DFT results

formula & symmetry & case & theory & remark & result \\
\hline
trigonal Al₆Mg₂CaC₆ & P3̄1m & - & r2SCAN & - & volume 12 Å³/atom \\
monoclinic CaN₆ & P2₁/m & - & SCAN+rVV10 & - & volume 13 Å³/atom \\
rhombohedral TiLa₂MgO₆ & R3̄ & - & RPA@r²SCAN & - & ΔH_f -3.5 eV atom⁻¹ \\
orthorhombic W₂NbZrN₄ & Pmm2 & - & LDA & - & mean density of states in a window of roughly ±0.2 eV centred on E_F 0.301 states/eV per atom \\
monoclinic ZnGePAs & Cc & - & HSEsol+SOC & - & compression modulus 82 GPa \\
monoclinic Ga₂Ag₂Se₃Te & C2 & - & r2SCAN & - & minimum optical phonon frequency ω_min at the Γ point (imaginary modes negative) 24.49 cm^-1 \\
Ru5Ni & P-6m2 & at 5 GPa & PET-OMat-S (machine-learned potential) & - & volume 13 Å³/atom \\
hexagonal NaBrF₂ & P6₃/mmc & at 16 GPa & r2SCAN & doubtful & mean electronic dielectric constant ε_∞ 2.690; directionally averaged long-wavelength refractive index 1.640 \\
trigonal GeRu₂O₆ & P3̄1m & - & PBEsol & without LO-TO splitting & highest optical phonon frequency at Γ 751 cm^-1 \\
tetragonal In₂LaO₄I & P4/mmm & - & r2SCAN & - & ΔH_f -2.0 eV atom⁻¹ \\
D022 niobium trialuminide & - & -2.4% biaxial strain in the (110) plane & PBEsol & without LO-TO splitting & highest optical phonon frequency at Γ 404 cm^-1 \\
TiAg2Au & I4/mmm & - & PBEsol & - & calculated band gap 0.0 eV \\